Computed values

Crystal & Symmetry & Functional & Density [g/cm³] & Energy above competing phases [meV/atom] \\
\hline
NiPd$_{2}$O$_{3}$ (nickel palladium oxide) & Pmna & r2SCAN+U & 7.35 & 69 \\